Computed values

A (0001) slab of BaMo$_{3}$Te$_{3}$ (thickness ~11 Å, Ca replacing the outermost Ba atoms) was studied in HISS, where its work function equals 3.49 eV.
Within DFT-r2SCAN, the (11-20) surface plane of Cr$_{2}$InCl$_{6}$ (P-31m) (9.3 Å thick film) (remark: doubtful: the gap is so narrow that the bands may be crossed or inverted) is found to have a calculated band gap of 0.03 eV.
The (110) surface of K5AuCl4 (C2/m) (12.6 Å film) was studied in DFT-HSE06, where its calculated band gap equals 3.96 eV.
Within MACE-MPA-0 (machine-learned potential), Au$_{13}$Cu$_{2}$ (P-1) is found to have a volume of 17.4 Å³ per atom.